Computed values

monoclinic InGaSeTe (No. 8) by optB88-vdW (remark: doubtful: the gap is so narrow that the bands may be inverted) => electron effective mass 0.08 mₑ
rhombohedral BiAlO$_3$ (No. 161) by DFT-PBE => electron effective mass 0.41 mₑ
MgInAlO4 (R3m) by DFT-PBEsol => electron effective mass 0.30 mₑ
monoclinic WMoSeTe$_3$ (No. 6) by DFT-PBEsol => electron effective mass 0.53 mₑ
rhombohedral Sn$_3$SSe$_5$ (No. 146), free-standing 2D crystal, 2 layers by PBE+D3(BJ) => electron effective mass 0.32 mₑ
Ga3Al2As2Sb3 (Cm) by DFT-PBEsol => electron effective mass 0.04 mₑ
hexagonal tungsten disulfide (WS$_2$) (No. 194), free-standing 2D crystal, 3 layers by MS2 => electron effective mass 0.57 mₑ
monoclinic Sc$_2$AlInN$_4$ (No. 8) by revTPSS => electron effective mass 0.50 mₑ
trigonal ScGe$_2$SbS$_5$ (No. 156), free-standing 2D crystal, 1 layer by DFT (LDA) => electron effective mass 1.34 mₑ
monoclinic In$_2$Ga$_2$SSe$_3$ (No. 8), free-standing 2D crystal, 1 layer by PBE+D3(BJ) => electron effective mass 0.17 mₑ
monoclinic Sc$_6$AlInN$_8$ (No. 6) by DFT (LDA) (remark: doubtful) => electron effective mass 0.34 mₑ
rhombohedral Hf$_3$S$_5$Se (No. 146), free-standing 2D crystal, 1 layer by DFT-r2SCAN => electron effective mass 0.43 mₑ
rhombohedral CdZn$_3$S$_3$Se (No. 160) by DFT-PBEsol => electron effective mass 0.14 mₑ
Al5Sb2As3 (Cm) by DFT-r2SCAN => electron effective mass 0.34 mₑ
MgZn4SSe4 (R3m) by vdW-DF-C09 => electron effective mass 0.13 mₑ
monoclinic Cd$_2$GeSiO$_6$ (No. 14) by mBJ => electron effective mass 0.33 mₑ
monoclinic Mg$_2$SnSiN$_4$ (No. 7) by rVV10 => electron effective mass 0.26 mₑ
rhombohedral scandium aluminate (ScAlO$_3$) (No. 161) by AM05 (remark: doubtful) => electron effective mass 2.68 mₑ
Pb2SbAs3O12 (P312) by DFT-PBEsol => electron effective mass 0.37 mₑ
WMoO6 (Pm) by DFT-PBE (remark: doubtful) => electron effective mass 0.75 mₑ
monoclinic Na$_2$LiSc$_3$N$_3$Cl$_3$ (No. 8) by revPBE (remark: doubtful) => electron effective mass 1.03 mₑ
CdPTe3 (R-3), sheet, 1 layer by rev-vdW-DF2 => electron effective mass 0.12 mₑ
monoclinic In$_2$TeSe (No. 8), free-standing 2D crystal, 2 layers by PBE+D3(BJ) => electron effective mass 0.14 mₑ
monoclinic Mg$_4$Se$_3$Te (No. 8) by DFT (LDA) => electron effective mass 0.19 mₑ